First-principles data

[r2SCAN+rVV10] initially clean Ge(100)-p(2×2) with buckled dimers after adsorption of 12.5 N atoms per nm², cell area 1.28 nm² (remark: a rebuilt layer, which a real surface needn't reach): average Bader effective charge of introduced N bonded to 3 Ge, at least one at a height exceeding 0.6 Å above that N = -1.58 e, mean N–Ge bond distance for added N coordinated to 3 Ge and lying more than 0.6 Å below at least one of them = 1.879 Å
[r2SCAN+rVV10] hydroxylated monoclinic ZrO2(001), with 7.5 bridging OH per nm², after replacing 5.6 OH per nm² by Cl, cell area 1.07 nm²: mean Bader charge per added chlorine atom bonded to 2 Zr = -0.69 e, d_Cl-Zr (avg.), added Cl bound to 2 Zr = 2.633 Å